Relaxed structures from a DFT study of the reaction Al(CH3)2Cl* → Al(CH3)Cl* + CH3* on Al/Sc-terminated Al3Sc(111) precovered with 8.6 CH3 per nm²

They can include metastable forms and reference structures, such as a clean host or a free molecule. Learned potentials proposed many of the starting structures, and made any amorphous part.

A slab (Al48C10H30Sc16), relaxed in rev-vdW-DF2 with the first 32 atoms held:
104
Lattice="11.5808 0 0 -5.7904 10.0292 0 0 0 27.5" pbc="T T F"
Sc 0 0 6
Al 2.895 0 6
Sc 5.79 0 6
Al 8.686 0 6
Al -1.448 2.507 6
Al 1.448 2.507 6
Al 4.343 2.507 6
Al 7.238 2.507 6
Sc -2.895 5.015 6
Al 0 5.015 6
Sc 2.895 5.015 6
Al 5.79 5.015 6
Al -4.343 7.522 6
Al -1.448 7.522 6
Al 1.448 7.522 6
Al 4.343 7.522 6
Al 1.448 0.836 8.364
Al 4.343 0.836 8.364
Al 7.238 0.836 8.364
Al 10.133 0.836 8.364
Sc 0 3.343 8.364
Al 2.895 3.343 8.364
Sc 5.79 3.343 8.364
Al 8.686 3.343 8.364
Al -1.448 5.85 8.364
Al 1.448 5.85 8.364
Al 4.343 5.85 8.364
Al 7.238 5.85 8.364
Sc -2.895 8.358 8.364
Al 0 8.358 8.364
Sc 2.895 8.358 8.364
Al 5.79 8.358 8.364
Al 0.012 1.672 10.717
Al -1.464 4.181 10.714
Al 1.47 4.213 10.745
Al 4.329 4.166 10.747
Al 7.252 4.213 10.661
Al -2.897 6.711 10.741
Al 2.916 6.677 10.749
Sc 5.768 6.688 10.668
Al -4.383 9.185 10.687
Al 4.326 9.224 10.739
Sc 2.882 1.654 10.793
Al 5.8 1.662 10.768
Sc 8.675 1.689 10.787
Sc 0 6.688 10.779
Al -1.455 9.22 10.762
Al 1.402 9.199 10.754
Al 5.93 4.973 12.916
Al 1.341 2.433 13.045
Al -1.49 2.679 13.043
Al 7.152 7.619 12.985
Sc 11.56 0.032 13.103
Al 7.115 2.483 13.122
Al 4.301 2.63 13.076
Sc -2.897 5.034 13.084
Al 0.15 4.974 13.061
Al -1.55 7.424 13.059
Al 4.369 7.45 13.104
Al 1.448 7.654 13.09
Al -2.844 9.919 13.132
Al 3.007 10.005 13.06
Sc 5.77 0.003 13.239
Sc 2.952 5.033 13.194
C 0.958 1.585 14.949
C 9.481 3.432 14.935
C -2.198 6.597 14.918
C 4.011 9.967 14.939
C 3.98 3.419 15.003
C 0.941 5.044 14.997
H -3.209 6.142 15.041
C 4.246 6.678 15.032
C 0.93 8.243 15.043
C 6.771 1.703 15.052
H 8.576 4.04 15.146
H 4.921 9.36 15.137
C -2.086 9.955 15.088
H 0.949 0.501 15.191
H 1.906 5.507 15.267
H 5.291 6.484 15.333
H 5.863 1.159 15.365
H 1.874 1.931 15.448
H 9.229 2.494 15.442
H 3.038 3.819 15.407
H 4.809 4.039 15.373
H 3.684 5.799 15.38
H -2.337 7.558 15.429
H 0.93 9.291 15.385
H -1.157 9.461 15.411
H 9.918 0.875 15.496
H 7.624 1.22 15.545
H 0.114 2.039 15.486
H 4.083 2.462 15.53
H 6.639 2.686 15.535
H -1.277 3.889 15.5
H 0.896 4.075 15.511
H 0.239 5.712 15.511
H -1.502 6.015 15.537
H 0.065 7.748 15.501
H 1.82 7.821 15.539
H -2.883 9.321 15.51
H 3.23 9.396 15.462
H 3.638 0.871 15.634
H 3.871 7.501 15.657
